Calculated properties

compound & space group & system & expt. & method & result \\
\hline
HfZrB$_4$ (hafnium zirconium boride) & P6/mmm, hexagonal & 1:1 superlattice & - & optB88-vdW & computed band gap 0.00 eV \\
Fe2C & Pnnm & - & Fe2C (ε): saturation moment per atom = 1.15 μB & vdW-DF & net magnetic moment 1.02 μB per atom \\
Pt$_3$Rb$_2$S$_2$Se$_2$ & Cmmm, orthorhombic & 2:2 superlattice & - & DFT (PBEsol) & hole mass (harmonic mean over directions) 0.909 m_e \\
K$_2$RuI$_6$ (potassium ruthenium iodide) & Fm$\bar{3}$m, cubic & - & - & DFT (PBEsol) & volume 36.3 Å³ per atom \\